Simulation summary

- Ba<sub>2</sub>Zr<sub>3</sub>O<sub>8</sub> (barium zirconium oxide) (C2/m): MACE-MPA-0+D3(BJ) (machine-learned potential) E<sub>f</sub> -3.41 eV per atom
- AgIn intermetallic (P2<sub>1</sub>/m): DFT (PBEsol) E<sub>f</sub> -0.03 eV per atom
- TaNb<sub>5</sub>Co<sub>7</sub> intermetallic (R3m): r2SCAN meta-GGA E<sub>f</sub> -0.07 eV per atom
- KClF2 (R-3m): DFT-LDA (remark: doubtful: it includes the strain energy of another functional's geometry) E<sub>f</sub> -1.87 eV per atom
- ScTiHf<sub>2</sub>Pd<sub>12</sub> intermetallic (I4/mmm): HSE06 hybrid DFT (remark: doubtful: it includes the strain energy of another functional's geometry) E<sub>f</sub> -1.00 eV per atom
- TaPdNiTe<sub>3</sub> (tantalum palladium nickel telluride) (P2<sub>1</sub>/m), sheet, 1-layer slab: DFT-LDA (remark: doubtful: it includes the strain energy of another functional's geometry) E<sub>f</sub> -0.23 eV per atom
- Br2 Cl2 Ga1 O1 Ta1 (P1): SevenNet-l3i5 (machine-learned potential) (remark: doubtful: it includes the strain energy of another functional's geometry) E<sub>f</sub> -1.39 eV per atom
- Hf<sub>10</sub>Ga<sub>6</sub>C (hafnium gallium carbide) (P-31m): r²SCAN+SOC (remark: doubtful: it includes the strain energy of another functional's geometry) E<sub>f</sub> -0.63 eV per atom
- Al1 As2 Ga3 P1 Sb1 (P1): r2SCAN meta-GGA E<sub>f</sub> -0.42 eV per atom
- Zn<sub>2</sub>HgS<sub>3</sub> (zinc mercury sulfide) (Cmc2<sub>1</sub>): DFT (PBEsol) E<sub>f</sub> -0.61 eV per atom
- AgNi<sub>2</sub>GaF<sub>8</sub> (silver nickel gallium fluoride) (Cmmm): HSE06 hybrid DFT E<sub>f</sub> -2.29 eV per atom
- SrSnS2 (Cm): MACE-MPA-0 (machine-learned potential) E<sub>f</sub> -1.29 eV per atom
- MnCoAlB<sub>2</sub> (manganese cobalt aluminum boride) (Amm2): DFT (PBEsol) E<sub>f</sub> -0.46 eV per atom
- ordered HfS<sub>0.5</sub>Te<sub>1.5</sub> (C2/m), sheet, 1-layer slab: r²SCAN+D3(BJ) E<sub>f</sub> -1.11 eV per atom
- CsLiTeBr5Cl (P1): HSE06 hybrid DFT E<sub>f</sub> -1.11 eV per atom
- Sc<sub>3</sub>RuPt<sub>2</sub> intermetallic (P-3m1): r2SCAN meta-GGA E<sub>f</sub> -1.12 eV per atom